Computed values

According to PET-OMAD-S (machine-learned potential), a neutral phosphorus vacancy defect in BaZn$_2$GaP (space group I4mm) (pure-element reservoirs, 25-atom supercell) has an E$_{form}$ of 2.0 eV.
According to PBEsol, RbAgCdSe$_2$ (space group I-4m2) has a Voigt–Reuss–Hill shear modulus of 12.74 GPa, an E$_{VRH}$ of 33.23 GPa, a Poisson's ratio (Voigt–Reuss–Hill average) of 0.304, a speed of sound (longitudinal, polycrystalline) of 2.788 km/s, a speed of sound (shear waves, polycrystal) of 1.479 km/s and a Debye temperature (elastic) of 165.2 K.
At the MS-B86bl level, Mo substituting for Sc (site 3 of 3) in Sc5O2 (space group P-1) (1 in 20) shows an electronic density of states near the Fermi level (within about 0.4 eV) of 0.882 states/eV per atom.
According to r2SCAN+rVV10, the (010) surface of Y$_2$PdAuAl$_4$ (space group Amm2) (thickness t = 4.3 Å) has an electron work function of 4.1 eV.
At the PBEsol level, indium incorporated on the silicon sublattice (site 5 of 5) in triclinic CaSi$_2$O$_5$ (1/8 substitution) shows a ΔE$_{sub}$ of 6.9 eV.
At the HSE06 level, Mg6La3Zn3AsP8 (space group P31m) (close pair) shows a unit-cell edge length a of 7.189 Å, a unit cell dimension c of 21.51 Å and a closest separation of the As atom pair of 4.151 Å.
At the r2SCAN+D3(BJ) level, fluorine incorporated on the oxygen sublattice in CsK$_4$CuO$_2$Se (space group P4/mmm) (1/8 substitution) shows a total spin moment m$_s$ of the cell of 1 μ_B and a largest atomic spin magnetic moment of 0.099 μ_B.
According to r2SCAN, neutral antisite germanium on the chlorine sublattice (site 2 of 2) in Li$_2$PbGeCl$_6$ (space group R3) (periodic cell with 40 atoms) has a computed width of the largest electronic gap close to E$_F$ of 1.486 eV and a computed energy separation between the highest filled and lowest empty states of 1.156 eV.
According to PBEsol, TiCu$_2$ (space group P6/mmm) has an electronic density of states near the Fermi level (within about 0.2 eV) of 0.699 states/eV per atom, an average Fermi velocity of 4.098 10⁵ m/s, a Voigt–Reuss–Hill shear modulus of 65.20 GPa, an E$_{VRH}$ of 171.4 GPa, an elastic constant C$_{11}$ of 280.6 GPa and an elastic constant C$_{12}$ of 120.6 GPa.
According to PBEsol, HfNb$_2$Cr$_2$N$_5$ (space group R3m) has an electronic density of states near the Fermi level (within about 0.4 eV) of 0.412 states/eV per atom, a degree of spin polarisation around E$_F$ of -16.45 % and a largest atomic spin magnetic moment of 2.006 μ_B.
At the r2SCAN level, the (100) surface of Ca2Pd2Ga (space group C2/c) (4.8 Å film) shows a surface energy per unit area of 0.9 J/m^2.
According to AM05, a neutral palladium interstitial in BaPd$_4$B (space group Pnma) (pure-element reservoirs, 24-atom supercell) (remark: doubtful: it includes the strain energy of another functional's geometry) has an E$_{form}$ of 2.4 eV.